Calculated properties

The (10-13) facet of Ti<sub>2</sub>Nb<sub>3</sub>Mo<sub>4</sub> (space group P-3m1) was studied in r2SCAN+rVV10, where its specific surface energy equals 2.79 J m⁻². Within r²SCAN, the (010) facet of SrW<sub>2</sub>O<sub>6</sub> (space group Pnma) is found to have a specific surface energy of 1.25 J m⁻². The (001) facet of Ti<sub>4</sub>NbC<sub>4</sub> (space group C2/m) was studied in r²SCAN, where its specific surface energy equals 2.41 J m⁻². The (0001) surface of Hf6NiAl2 (space group P-62m) (no spin) was studied in r²SCAN, where its specific surface energy equals 2.15 J m⁻². Within r²SCAN, the (111) facet of Tl<sub>2</sub>SeCl<sub>4</sub> (space group P4/mmm) is found to have a specific surface energy of 0.11 J m⁻². Within r²SCAN, the (110) facet of Sr<sub>5</sub>Bi<sub>2</sub>Sb<sub>2</sub> (space group Cmce) is found to have a specific surface energy of 0.54 J m⁻². Within r2SCAN+rVV10, the (331) surface of pyrochlore La2Hf2O7 (space group Fd-3m) (remark: may be polar) is found to have a specific surface energy of 1.63 J m⁻². Within r²SCAN, the (10-10) facet of CuSb (space group P6<sub>3</sub>/mmc) is found to have a specific surface energy of 0.44 J m⁻². The (111) surface of half-Heusler ScPtSb (space group F-43m) was studied in r²SCAN (remark: may be polar), where its specific surface energy equals 1.54 J m⁻². The (22-1) facet of InAs<sub>2</sub>Se<sub>6</sub> (space group C2/c) was studied in r2SCAN+rVV10, where its specific surface energy equals 0.22 J m⁻². The (0001) facet of Mg<sub>3</sub>Nb<sub>6</sub>O<sub>11</sub> (space group P-3m1) was studied in r²SCAN, where its specific surface energy equals 1.62 J m⁻². The (112) facet of BaLa<sub>2</sub>ZnO<sub>5</sub> (space group I4/mcm) was studied in r²SCAN, where its specific surface energy equals 0.98 J m⁻². Within r²SCAN, the (11-20) surface of Ag3Zn2SbO6 (space group R-3c) is found to have a specific surface energy of 0.89 J m⁻². The (10-11) facet of Sc<sub>2</sub>SbTe (space group P6<sub>3</sub>/mmc) was studied in r²SCAN, where its specific surface energy equals 0.81 J m⁻². Within r2SCAN+rVV10, the (010) facet of InSbS<sub>3</sub> (space group Cmc2<sub>1</sub>) is found to have a specific surface energy of 0.13 J m⁻². Within r²SCAN, the (11-1) surface of Zn(N3)2 (space group C2) is found to have a specific surface energy of 0.34 J m⁻².